Simulation summary

## monoclinic (P21/c) HfO2 with Al on 12.5% of the cation sites and compensating vacancies on 3.12% of the O sites, with the dopants clustered on neighbouring sites, Hf₂₈Al₄O₆₂ periodic cell, no epitaxial constraint, relaxed lattice
HSE06 on r²SCAN+rVV10 geometries results
remark: not checked against measurements
calculated E_gap (counting any defect levels): 5.41 eV